Calculated properties

Formula	Symmetry	System	Method	Remark	Result
tetragonal Y2MnZnC	P4/mmm, no. 123	-	HSE06	doubtful: it relaxed to a cell whose proportions differ from the given one's by over 8%	volume 19.9 Å³ per atom
orthorhombic Cs2AgTaSe4	Fddd, no. 70	uniaxial strain ∥ [010]: +1%	optPBE-vdW	-	ΔE vs. the undeformed cell 0.151 meV atom⁻¹; tension-positive uniaxial stress 0.151 GPa
InGa3Al2P6	P3m1	-	r²SCAN+D4	-	calculated VBM–CBM gap 1.38 eV
tetragonal ordered SrI0.5Br1.5	P-4m2, no. 115	-	r2SCAN	-	enthalpy of formation -2.39 eV per atom
cubic aluminum niobate (AlNbO4)	F-43m, no. 216	-	BEEF-vdW	-	bulk modulus B0 92 GPa
orthorhombic Pd3Cu5	Cmmm, no. 65	uniaxial strain ∥ [001]: +1.6%	LDA	-	DOS within ~0.2 eV of EF 0.394 states/eV per atom
Au2In	Fd-3m	-	HSE06	-	enthalpy of formation -0.06 eV per atom
MoRh	P4/mmm	-	PET-OMAD-S (machine-learned potential)	-	C44 171.8 GPa; isotropic Poisson ratio (VRH) 0.272; isotropic aggregate VP 6.251 km/s; shear sound speed (polycrystalline) 3.498 km/s; θD from the mean sound velocity 478.4 K